ZnInGaO4 [R3m], Mg on Zn's site, ordered model, neutral by HSE => interatomic separation r(Mg-O) for the 3 O atoms closest to Mg 1.99 angstrom, spring constant along the Mg–O axis for each of the 3 nearest O atoms 5.4 eV/Å², Mg–O distance (4th nearest O atom) 2.00 angstrom, k_stretch(Mg–O) for the 4th nearest O 4.4 eV/Å², Mg–O distance (5th nearest O atom) 2.39 angstrom, k_stretch(Mg–O) for the 5th nearest O -1.3 eV/Å²